Simulation summary

Pt4Au, slab cut parallel to the (101) plane, approx. thickness: 10 Å, orientation: {531} (parent cubic basis), substitution: Cu for outermost Pt by HSE06 hybrid DFT => density of states within about 0.2 eV of the Fermi level 0.627 states/eV per atom
monoclinic PdSn4 (space group C2/m) by DFT (PBEsol) => density of states within about 0.4 eV of the Fermi level 0.456 states/eV per atom
orthorhombic ordered W0.5Mo0.5S1.5Se0.5 (space group Imm2) by r2SCAN-L => computed widest gap near the Fermi level 0.700 eV, computed gap between filled and empty levels 0.700 eV
wurtzite-stannite copper zinc tin sulphide, Nb-on-Sn substitution (NbSn), substituted fraction x = 1/4 by r2SCAN+rVV10 (remark: doubtful: it includes the strain energy of another functional's geometry) => substitution energy -0.88 eV
tetragonal KMnCl3 (potassium manganese trichloride) (space group P4/mbm), (100)-oriented surface, 10.3 Å thin film by HSE06 hybrid DFT (remark: not the ground state) => ionization potential 6.82 eV
PtAl4Ge, (101) film, about 14 Å thick (on the ordered crystal's own axes), with Tl for the outermost Al by DFT (PBEsol) => mean distance to the nearest neighbour 2.583 Å, height between the outermost atoms 13.66 Å, distance from a replaced site to the nearest atom of the rest of the film 2.945 Å
B1 rubidium bromide, I-on-Br substitution (IBr), substituted fraction x = 1/16 by SevenNet-0+D3(BJ) (machine-learned potential) => substitution energy 0.51 eV
PtTe (space group R-3m), Re substituting for Pt, 1 in 14 by PET-OMat-S (machine-learned potential) (remark: doubtful: it includes the strain energy of another functional's geometry) => substitution energy 2.12 eV
monoclinic Si7C3 (space group Cm), Sb-on-Si substitution (SbSi) (site 4 of 7), substituted fraction x = 1/21 by PET-OMAD-S (machine-learned potential) => substitution energy 1.55 eV
tetragonal NaTl2MnCl6 (space group I4/m), neutral interstitial Tl (Tl_i), 30 atoms/cell by r2SCAN meta-GGA => largest shift of a host atom 1.040 Å
orthorhombic AuCu3 (space group Pmmm), (110)-oriented surface, 8.6 Å thin film by r2SCAN+rVV10+SOC => density of states within about 0.2 eV of the Fermi level 0.310 states/eV per atom
tetragonal SrPd2GaSi (space group P4/nmm), (100)-oriented surface, 8.6 Å thin film by r2SCAN meta-GGA => mean distance to the nearest neighbour 2.591 Å, distance between the film's outermost nuclei 6.687 Å, shortest distance between two atoms 2.361 Å
hexagonal YFe6Si6 (space group P6/mmm) by PET-OMat-S (machine-learned potential) => bulk modulus 167 GPa
trigonal Zr2SnPtSe8 (space group P3m1), As-on-Se substitution (AsSe) (site 3 of 8), substituted fraction x = 1/32 by r2SCAN meta-GGA (remark: doubtful: it includes the strain energy of another functional's geometry) => substitution energy 2.14 eV
rhombohedral Hf2C (space group R-3m), (10-11)-oriented surface, 11.1 Å thin film by r2SCAN meta-GGA => mean distance to the nearest neighbour 2.236 Å, distance between the film's outermost nuclei 9.488 Å, shortest distance between two atoms 2.188 Å
tetragonal MgCuP (space group P4/nmm), (001)-oriented surface, 6.1 Å thin film by HSE06 hybrid DFT => electron affinity 2.56 eV
ScTeI, S-on-Te substitution (STe) in a sheet, substituted fraction x = 1/12 by HSE06 hybrid DFT (remark: doubtful) => electron affinity 4.07 eV
tetragonal ordered Ta0.5Nb0.5W0.5Mo0.5 (space group P4mm) by HSE06 hybrid DFT (remark: doubtful: it includes the strain energy of another functional's geometry) => energy of formation -0.12 eV per atom
rhombohedral Ge2Si7C (space group R3m), (11-20)-oriented surface, 3.7 Å thin film by DFT (PBEsol) => surface energy 0.85 J/m²
orthorhombic Ga4NPAs2 (space group Pmm2), S-on-P substitution (SP), substituted fraction x = 1/4 by r2SCAN+SOC => density of states within about 0.4 eV of the Fermi level 0.092 states/eV per atom
TmAuSn (space group F-43m) by HSE06 hybrid DFT => net moment 0.61 μB per atom
tetragonal Sr2CaCu2 (space group P4/mbm), La-on-Ca substitution (LaCa), substituted fraction x = 1/6 by WC => density of states within about 0.4 eV of the Fermi level 0.688 states/eV per atom
rhombohedral ordered Ga0.8Al0.2P (space group R3m), (11-20)-oriented surface, 5.8 Å thin film by HSEsol => computed smallest direct gap 1.217 eV
monoclinic Rb2TlInI4 (space group P2/m), Se-on-I substitution (SeI) (next to 2 In, 3 Rb and 1 Tl), substituted fraction x = 1/16 by HSE06 hybrid DFT => lattice constant a 8.830 Å, lattice constant b 5.134 Å, lattice constant c 8.830 Å, mean distance from the doped site to its 6 nearest neighbours 3.400 Å, change in volume per atom -1.805 %